Calculated properties

optB88-vdW//rev-vdW-DF2 gives Si₂H₆ on Br/Mo(321) at an Br precoverage of 6.3 atoms/nm² (surface cell area 1.11 nm²) (remark: the same calculation in rev-vdW-DF2 missed its lab check on clean surfaces; an adsorbed state may be short-lived; it may split as it lands) an adsorption energy, with more negative values meaning stronger binding of -0.90 eV and an adsorption energy penalty vs. the clean surface (positive = weaker binding) of 1.63 eV.